DFT results

[r2SCAN ΔSCF on r2SCAN+rVV10 geometries] am-Al2O3 with a surface F concentration of 7.2 at./nm², surface Al atom (bonded to F and 4 O, and to S of the adsorbate; 1.7 Å below the adsorbate-free surface's top heavy atom) beside intact adsorbed EtSH, θ = 0.90 nm⁻² (remark: its lab check passed, but had no case like this; one small patch, and a learned potential made the glass; the surface is metastable, as it has a lower form; a bond of the surface opens): Al 2p3/2 binding energy shift relative to the substrate peak = 0.40 eV, Al 2p3/2 CLS in the initial-state approximation, relative to the substrate peak = 0.48 eV, Al 2p3/2 XPS shift due to final-state effects, measured from the substrate's own peak = -0.08 eV